| compound | case | functional | remark | C_Q (e²qQ/h) of ¹⁷O [MHz] |
|---|---|---|---|---|
| a-InGaZnO4 (low density, 5.53 g/cc) | O atom (bonded to 2 In, 1 Ga and 1 Zn; 3.04 Å from the defect) at an O vacancy holding one H (charge -1; as H on metal; the missing O was bonded to 1 In, 1 Ga and 2 Zn; nearest metals Zn at 1.9 Å, Ga at 1.9 Å, In at 2.3 Å, Zn at 2.4 Å and Ga at 3.5 Å) | HSE06 on r²SCAN geometries | such values missed their lab check; a learned potential made the glass; it may ionize in a larger cell; metals trap two of the electrons, and in HSE06 such forms are almost never as stable as charge +1 | -3.95 |